Simulation summary

formula	symmetry	functional	bulk elastic modulus [GPa]
Gd5Ru2O12	C2/m	r2SCAN	162